Simulation summary

We ran r2SCAN+rVV10 on Cd6PdO8 in Fm-3m and found that its magnetic moment per atom is 0.00 μB per atom.
When ordered Ta3W1.5Mo0.5 in P21/m is calculated with r²SCAN, the shear modulus is 64 GPa and the Young's modulus is 176 GPa.
When C6H14O4N4S in C2/c is calculated with r2SCAN+rVV10, the atomic volume is 8.3 Å³/atom.
When OF2 in Pnma is calculated with HSE06+D3, the E_f is 0.04 eV/atom.
When Sr2ZnTeO6 in C2/m is calculated with r²SCAN, the E_f is -2.23 eV/atom.
When CuTe7Se8O32 in P1 is calculated with r²SCAN, the density is 4.68 g cm⁻³, the E_compound − E_competing phases is 26 meV/atom and the cohesive energy of the solid is 3.58 eV/atom.
When Ba24Zr5VO36 in P-1 is calculated with HSE06, the computed band-gap energy is 3.00 eV.
When a (103) slab of HfNb2C2 in Immm is calculated with r2SCAN+rVV10, the electron work function is 3.93 eV.